DFT results

PBEsol predicts that the (100) surface of BaAg3In [I4mm, #107] (10.0 Å film) has a computed VBM–CBM gap of 0.00 eV.
r2SCAN predicts that a neutral Hf vacancy (site 3 of 3) in Hf3ZrSb2As2 [P3m1] (32-atom cell) has a near-Fermi-level density of states (DOS, window half-width ≈ 0.4 eV) of 0.399 states/eV per atom.
PBEsol predicts that Y8O5N [C222, #21] (remark: doubtful: it relaxed to a cell whose proportions differ from the given one's by over 8%) has an atomic volume of 15.9 Å³/atom.
HSE06 gives CoIrPt2Si2 [P-4m2, #115] a computed VBM–CBM gap of 0.00 eV.
PBEsol predicts that the (11-20) surface of BaMnWO6 [P312, #149] (10.2 Å film) has an electron affinity (EA) of 4.67 eV.
PBEsol gives Sb_Zn in BaZnP2O7 [P-1, #2] (1 in 4) a total magnetic moment per cell of 1 μB and a maximum local spin moment of 0.247 μB.
r2SCAN+D3(BJ) predicts that CuSnO3 [Pmma, #51] has an atomic volume of 11.6 Å³/atom.
LAK predicts that Ru5Pt3Al8 [Pm-3m, #221] has an index of refraction n for 193 nm light of 2.375 and an extinction coefficient at 193 nm of 1.431.